Compound; Space group; System; Method; Remark; Result
Fe5MoGe2; P-4m2, no. 115; -; PBEsol+DMFT; -; theoretical E_gap 0.00 eV
In3BP4; P-4m2, no. 115; -; r2SCAN; doubtful; electron effective mass m* 0.27 m_0
HfZrO4; Cmmm; -; PET-OMAD-S (machine-learned potential); -; "orientation-averaged phonon thermal conductivity at 300 K 16.85 W/(m·K); Tr(κ_L)/3 at 300 K with zero isotopic mass variance 17.00 W/(m·K)"
Cu2GaAlO4; I-4, no. 82; -; SevenNet-0 (machine-learned potential); -; mean atomic volume 11.7 Å³ per atom
TiPt4Al; Cmmm, no. 65; +3% biaxial strain parallel to (001); PBEsol; -; "N(E) within ~0.2 eV of E_F 0.426 states/eV per atom; energy difference ΔE with respect to the unstrained lattice 14.43 meV atom⁻¹; mean in-plane normal stress in the tension-positive convention 4.965 GPa"
cubic aluminum nitride; F-43m, no. 216; -3% biaxial strain parallel to (001); MEAM (force field); -; "energy difference ΔE with respect to the unstrained lattice 12.98 meV atom⁻¹; mean in-plane normal stress in the tension-positive convention -7.123 GPa"
normal spinel magnesium orthostannate; Fd-3m, no. 227; -; r2SCAN; -; ΔE_f -2.52 eV atom⁻¹
KBeAs; P-6m2, no. 187; -; revPBE0; -; theoretical minimum direct band gap 2.636 eV